First-principles data

Within PET-OMat-S (machine-learned potential), lithium at the copper position (Li_{Cu}) (next to 6 Al and 4 Co) in Al2CoCu in Cmmm, #65 (1 in 9) is found to have a substitution energy E_sub of 0.66 eV.